Formula  Space group  Case  Theory  Remark  Result
Ni₂In₃  P3̄m1, no. 164  -  r²SCAN+rVV10  -  electronic DOS in a window of about ±0.4 eV centered on the Fermi energy 0.328 states/eV per atom
Ta₃W₃B₄  C2, no. 5  neutral boron vacancy (site 3 of 3), 30 atoms per supercell  SOGGA11  -  electronic DOS in a window of about ±0.4 eV centered on the Fermi energy 0.313 states/eV per atom
Ti₃Sb  I4/mmm, no. 139  neutral oxygen interstitial, 36 atoms per supercell  GGA-PBEsol  -  electronic DOS in a window of about ±0.4 eV centered on the Fermi energy 1.200 states/eV per atom; net μ_spin per cell 0.001 μ_B; maximum site-projected spin moment 0.000 μ_B
Mg₂Cr₂Fe₄B₇C  C2/m, no. 12  long dopant–dopant distance  r²SCAN  doubtful: the cells may be in different spin or electronic states, so their differences needn't come from the stated change  electronic DOS in a window of about ±0.4 eV centered on the Fermi energy 0.443 states/eV per atom; spin polarization near the Fermi level 1.41 %; net μ_spin per cell 17.41 μ_B
TiCo2Al2  R3m  Au substituting for Co (next to 6 Al and 6 Co), 1 in 14  r²SCAN  -  electronic DOS in a window of about ±0.4 eV centered on the Fermi energy 0.796 states/eV per atom; spin polarization near the Fermi level -24.84 %; net μ_spin per cell 13.51 μ_B; maximum site-projected spin moment 1.200 μ_B
LaYP₂  R3̄m, no. 166  selenium-on-phosphorus substitution, x_Se = 25%  WC  -  electronic DOS in a window of about ±0.4 eV centered on the Fermi energy 0.259 states/eV per atom
NbPt  P4/mmm, no. 123  neutral oxygen interstitial, 32 atoms per supercell  HSE  -  electronic DOS in a window of about ±0.4 eV centered on the Fermi energy 0.456 states/eV per atom
In₃N₂As  P3m1, no. 156  carbon-on-nitrogen substitution (site 1 of 2), 1/8 substitution  r²SCAN  -  electronic DOS in a window of about ±0.4 eV centered on the Fermi energy 0.109 states/eV per atom